crystal; symmetry; system; functional; remark; result; experiment
TaCo2Cu; P3m1; (11-20) surface, 5.3 Å film; DFT (PBE); -; "D(E) averaged from about 0.2 eV below to about 0.2 eV above E_F 1.099 states/eV per atom; spin polarization P close to the Fermi level -23.92 %; maximum local spin moment 1.710 μ_B"; -
w-BN; P63mc; neutral N vacancy, 36-atom supercell, B-rich conditions; PET-OMat-S (machine-learned potential); -; formation energy E_f 3.00 eV; -
L12 PdAu3; Pm-3m; neutral C interstitial, 32-atom cell; r2SCAN meta-GGA; -; D(E) averaged from about 0.4 eV below to about 0.4 eV above E_F 0.294 states/eV per atom; -
orthorhombic AlGaInAs3; Imm2; -; WC; -; computed electronic band gap 0.50 eV; -
monoclinic Al2NiPt; P21; -; DFT (PBEsol); -; formation enthalpy -0.85 eV per atom; -
cubic AlN; F-43m; (110) surface plane, 6.2 Å thick layer; DFT (PBEsol); -; electron affinity 3.33 eV; AlN (wurtzite, P63mc): electron affinity 1.9 eV (298 K)
wurtzite AlAs; P63mc; (11-20) surface, 4.0 Å film; PET-MAD-S 1.6 (machine-learned potential); -; surface formation energy 0.65 J m-2; -
orthorhombic HfO2; Pca21; (100) surface plane, 7.8 Å thick layer; SCAN; doubtful: it includes the strain energy of another functional's geometry; surface formation energy 1.51 J m-2; -